N12 gives neutral interstitial oxygen (O<sub>i</sub>) in In<sub>8</sub>Mg<sub>2</sub>Zn in P4/mmm (33-atom cell) an average DOS within approximately ±0.4 eV of the Fermi level of 0.409 states/eV per atom.
PBEsol gives a neutral Rh-on-Yb antisite in YbRh2 in Fd-3m (24-atom cell) (remark: doubtful) an average DOS within approximately ±0.4 eV of the Fermi level of 3.951 states/eV per atom and a net spin magnetic moment per cell of 3.359 μ_B.
r2SCAN predicts that Pd2Mn3Ni2 in Fmm2 (remark: doubtful: it relaxed to a cell whose proportions differ from the given one's by over 8%) has an average DOS within approximately ±0.4 eV of the Fermi level of 0.807 states/eV per atom, a spin polarisation in the vicinity of the Fermi level of -63.52 % and a highest spin moment of any atom of 4.123 μ_B.
r2SCAN gives Co<sub>4</sub>Ge<sub>4</sub>ScSn<sub>2</sub> in I-42m an average DOS within approximately ±0.4 eV of the Fermi level of 0.486 states/eV per atom.